Simulation summary

compound & space group & method & remark & result \\
\hline
NbRuMo2 & P4/mmm & PBEsol & - & single-crystal elastic constant C13 211.7 GPa; single-crystal elastic constant C33 362.6 GPa; single-crystal elastic constant C44 99.76 GPa; isotropically averaged Drude plasma energy 5.853 eV; intraband plasma frequency ω$_{p}$ (E ∥ ab) 5.665 eV; c-axis unscreened plasma energy 6.212 eV \\
CaGaInS$_{4}$ & P4/nbm & PBEsol & - & single-crystal elastic constant C13 17.46 GPa; single-crystal elastic constant C33 130.5 GPa; single-crystal elastic constant C44 16.13 GPa; ν$_{H}$ 0.283; longitudinal acoustic velocity (polycrystalline average) 4.264 km/s; transverse sound velocity v$_{t}$ of the polycrystalline aggregate 2.347 km/s \\
TiSi$_{5}$C$_{6}$ & P3m1 & HISS & - & single-crystal elastic constant C13 77.33 GPa; single-crystal elastic constant C33 544.8 GPa; single-crystal elastic constant C44 44.98 GPa; ν$_{H}$ 0.291 \\
Ru$_{2}$Ni & I4/mmm & HISS & - & single-crystal elastic constant C13 237.2 GPa; single-crystal elastic constant C33 366.4 GPa; single-crystal elastic constant C44 200.6 GPa; ν$_{H}$ 0.289; longitudinal acoustic velocity (polycrystalline average) 6.426 km/s; transverse sound velocity v$_{t}$ of the polycrystalline aggregate 3.498 km/s \\
SnSiS4 & I-4 & PBEsol & - & single-crystal elastic constant C13 19.84 GPa; single-crystal elastic constant C33 34.32 GPa; single-crystal elastic constant C44 20.75 GPa; ν$_{H}$ 0.238; longitudinal acoustic velocity (polycrystalline average) 3.362 km/s; transverse sound velocity v$_{t}$ of the polycrystalline aggregate 1.971 km/s \\
MnFe$_{2}$Ru & I4/mmm & optPBE-vdW & - & single-crystal elastic constant C13 220.4 GPa; single-crystal elastic constant C33 396.7 GPa; single-crystal elastic constant C44 201.0 GPa; ν$_{H}$ 0.283; longitudinal acoustic velocity (polycrystalline average) 6.945 km/s; transverse sound velocity v$_{t}$ of the polycrystalline aggregate 3.818 km/s \\
RbLiCdO2 & P3m1 & PBEsol & - & single-crystal elastic constant C13 46.28 GPa; single-crystal elastic constant C33 120.2 GPa; single-crystal elastic constant C44 32.75 GPa; ν$_{H}$ 0.290; longitudinal acoustic velocity (polycrystalline average) 4.458 km/s; transverse sound velocity v$_{t}$ of the polycrystalline aggregate 2.426 km/s \\
Ba$_{2}$Sr$_{2}$P$_{2}$O & I4/mmm & HSE06 & - & single-crystal elastic constant C13 24.21 GPa; single-crystal elastic constant C33 91.75 GPa; single-crystal elastic constant C44 24.66 GPa; ν$_{H}$ 0.236; longitudinal acoustic velocity (polycrystalline average) 4.574 km/s; transverse sound velocity v$_{t}$ of the polycrystalline aggregate 2.688 km/s \\
IrSF & P3m1 & optPBE-vdW & - & single-crystal elastic constant C13 23.84 GPa; single-crystal elastic constant C33 38.86 GPa; single-crystal elastic constant C44 16.16 GPa; ν$_{H}$ 0.251 \\
Al3Y2GaN6 & P-6m2 & PBEsol & - & single-crystal elastic constant C13 106.5 GPa; single-crystal elastic constant C33 293.8 GPa; single-crystal elastic constant C44 129.1 GPa; ν$_{H}$ 0.323; longitudinal acoustic velocity (polycrystalline average) 7.393 km/s; transverse sound velocity v$_{t}$ of the polycrystalline aggregate 3.779 km/s \\
RbGaSbH & P3m1 & PBEsol & - & single-crystal elastic constant C13 13.35 GPa; single-crystal elastic constant C33 29.91 GPa; single-crystal elastic constant C44 15.44 GPa; ν$_{H}$ 0.237; longitudinal acoustic velocity (polycrystalline average) 3.339 km/s; transverse sound velocity v$_{t}$ of the polycrystalline aggregate 1.960 km/s \\
Rh$_{2}$ZnGe & P4/mmm & HSE06 & - & single-crystal elastic constant C13 150.4 GPa; single-crystal elastic constant C33 261.7 GPa; single-crystal elastic constant C44 40.56 GPa; ν$_{H}$ 0.380; longitudinal acoustic velocity (polycrystalline average) 5.029 km/s; transverse sound velocity v$_{t}$ of the polycrystalline aggregate 2.213 km/s \\
ordered Mg$_{0.5}$Cd$_{0.25}$Zn$_{0.25}$O & I$\bar{4}$2m & PBEsol & - & single-crystal elastic constant C13 109.8 GPa; single-crystal elastic constant C33 132.5 GPa; single-crystal elastic constant C44 59.33 GPa; ν$_{H}$ 0.367; longitudinal acoustic velocity (polycrystalline average) 5.964 km/s; transverse sound velocity v$_{t}$ of the polycrystalline aggregate 2.732 km/s \\
TiIrRhAl & I$\bar{4}$m2 & PBEsol & - & single-crystal elastic constant C13 171.2 GPa; single-crystal elastic constant C33 351.0 GPa; single-crystal elastic constant C44 120.2 GPa; ν$_{H}$ 0.288; longitudinal acoustic velocity (polycrystalline average) 5.935 km/s; transverse sound velocity v$_{t}$ of the polycrystalline aggregate 3.238 km/s \\
NiCu$_{2}$Al & P4/mmm & r2SCAN & - & single-crystal elastic constant C13 135.7 GPa; single-crystal elastic constant C33 225.9 GPa; single-crystal elastic constant C44 101.2 GPa; ν$_{H}$ 0.328 \\
Al$_{2}$SnTe & I$\bar{4}$2d & LDA & - & single-crystal elastic constant C13 35.38 GPa; single-crystal elastic constant C33 74.39 GPa; single-crystal elastic constant C44 33.07 GPa; ν$_{H}$ 0.269; longitudinal acoustic velocity (polycrystalline average) 4.418 km/s; transverse sound velocity v$_{t}$ of the polycrystalline aggregate 2.484 km/s \\
Pt$_{2}$AgGa & P4/mmm & PBEsol & - & single-crystal elastic constant C13 164.4 GPa; single-crystal elastic constant C33 236.2 GPa; single-crystal elastic constant C44 68.58 GPa; isotropically averaged Drude plasma energy 6.830 eV; intraband plasma frequency ω$_{p}$ (E ∥ ab) 6.350 eV; c-axis unscreened plasma energy 7.701 eV \\
Na$_{2}$LaO$_{6}$I & R$\bar{3}$ & PBEsol & - & single-crystal elastic constant C13 63.13 GPa; single-crystal elastic constant C33 139.8 GPa; single-crystal elastic constant C44 56.23 GPa; ν$_{H}$ 0.275; longitudinal acoustic velocity (polycrystalline average) 5.694 km/s; transverse sound velocity v$_{t}$ of the polycrystalline aggregate 3.171 km/s \\
InCdGaF$_{6}$ & P312 & PBEsol & - & single-crystal elastic constant C13 22.96 GPa; single-crystal elastic constant C33 28.43 GPa; single-crystal elastic constant C44 9.94 GPa; ν$_{H}$ 0.364; longitudinal acoustic velocity (polycrystalline average) 3.282 km/s; transverse sound velocity v$_{t}$ of the polycrystalline aggregate 1.517 km/s \\
Pd2PtSn & P4/mmm & HISS & - & single-crystal elastic constant C13 144.7 GPa; single-crystal elastic constant C33 263.3 GPa; single-crystal elastic constant C44 85.67 GPa; ν$_{H}$ 0.334; longitudinal acoustic velocity (polycrystalline average) 4.537 km/s; transverse sound velocity v$_{t}$ of the polycrystalline aggregate 2.264 km/s \\
MgSc$_{3}$Mn$_{2}$ & P4/mmm & HSE06 & doubtful: it relaxed to a cell whose proportions differ from the given one's by over 8% & single-crystal elastic constant C13 46.36 GPa; single-crystal elastic constant C33 74.22 GPa; single-crystal elastic constant C44 65.26 GPa; maximum atom-resolved spin moment 4.412 Bohr magnetons; ν$_{H}$ 0.215; longitudinal acoustic velocity (polycrystalline average) 5.710 km/s \\
Pb$_{2}$CdI$_{6}$ & P$\bar{3}$1m & rVV10 & - & single-crystal elastic constant C13 11.74 GPa; single-crystal elastic constant C33 23.30 GPa; single-crystal elastic constant C44 6.56 GPa; ν$_{H}$ 0.316 \\
ordered Mg$_{0.5}$Hg$_{0.25}$Zn$_{0.25}$Te & P3m1 & PBEsol & - & single-crystal elastic constant C13 27.22 GPa; single-crystal elastic constant C33 69.68 GPa; single-crystal elastic constant C44 11.21 GPa; ν$_{H}$ 0.345; longitudinal acoustic velocity (polycrystalline average) 3.317 km/s; transverse sound velocity v$_{t}$ of the polycrystalline aggregate 1.611 km/s \\
ordered CsLiTe$_{0.75}$S$_{0.25}$ & I4mm & PBEsol & - & single-crystal elastic constant C13 9.86 GPa; single-crystal elastic constant C33 24.82 GPa; single-crystal elastic constant C44 7.05 GPa; ν$_{H}$ 0.238; longitudinal acoustic velocity (polycrystalline average) 2.647 km/s; transverse sound velocity v$_{t}$ of the polycrystalline aggregate 1.552 km/s \\
Cd$_{2}$Zn$_{4}$S$_{3}$Se$_{3}$ & P3m1 & PBEsol & - & single-crystal elastic constant C13 41.99 GPa; single-crystal elastic constant C33 123.3 GPa; single-crystal elastic constant C44 20.36 GPa; ν$_{H}$ 0.331; longitudinal acoustic velocity (polycrystalline average) 4.364 km/s; transverse sound velocity v$_{t}$ of the polycrystalline aggregate 2.195 km/s \\
Be$_{3}$CdSeTe$_{3}$ & R3m & PBEsol & - & single-crystal elastic constant C13 31.24 GPa; single-crystal elastic constant C33 128.3 GPa; single-crystal elastic constant C44 25.52 GPa; ν$_{H}$ 0.272; longitudinal acoustic velocity (polycrystalline average) 4.225 km/s; transverse sound velocity v$_{t}$ of the polycrystalline aggregate 2.365 km/s \\
SrMg$_{2}$F$_{6}$ & P$\bar{3}$1m & LDA & - & single-crystal elastic constant C13 60.85 GPa; single-crystal elastic constant C33 95.64 GPa; single-crystal elastic constant C44 47.97 GPa; ν$_{H}$ 0.314; longitudinal acoustic velocity (polycrystalline average) 5.934 km/s; transverse sound velocity v$_{t}$ of the polycrystalline aggregate 3.092 km/s \\
W2SiP & P4mm & PBEsol & - & single-crystal elastic constant C13 149.7 GPa; single-crystal elastic constant C33 467.9 GPa; single-crystal elastic constant C44 183.0 GPa; ν$_{H}$ 0.219; longitudinal acoustic velocity (polycrystalline average) 6.162 km/s; transverse sound velocity v$_{t}$ of the polycrystalline aggregate 3.696 km/s \\
NbNi$_{2}$Ga & P4/mmm & PBEsol & - & single-crystal elastic constant C13 171.3 GPa; single-crystal elastic constant C33 254.8 GPa; single-crystal elastic constant C44 124.0 GPa; isotropically averaged Drude plasma energy 6.141 eV; intraband plasma frequency ω$_{p}$ (E ∥ ab) 6.522 eV; c-axis unscreened plasma energy 5.298 eV \\
Mg$_{2}$PtAg & P4/mmm & r2SCAN & - & single-crystal elastic constant C13 85.12 GPa; single-crystal elastic constant C33 94.60 GPa; single-crystal elastic constant C44 65.30 GPa; ν$_{H}$ 0.347; longitudinal acoustic velocity (polycrystalline average) 3.892 km/s; transverse sound velocity v$_{t}$ of the polycrystalline aggregate 1.883 km/s \\
CsNaHgSe$_{2}$ & I$\bar{4}$m2 & PBEsol & - & single-crystal elastic constant C13 12.82 GPa; single-crystal elastic constant C33 28.77 GPa; single-crystal elastic constant C44 9.66 GPa; ν$_{H}$ 0.264; longitudinal acoustic velocity (polycrystalline average) 2.556 km/s; transverse sound velocity v$_{t}$ of the polycrystalline aggregate 1.448 km/s \\
BeLi$_{2}$SnS$_{4}$ & I$\bar{4}$ & PBEsol & - & single-crystal elastic constant C13 40.64 GPa; single-crystal elastic constant C33 62.88 GPa; single-crystal elastic constant C44 33.58 GPa; ν$_{H}$ 0.297; longitudinal acoustic velocity (polycrystalline average) 5.101 km/s; transverse sound velocity v$_{t}$ of the polycrystalline aggregate 2.743 km/s \\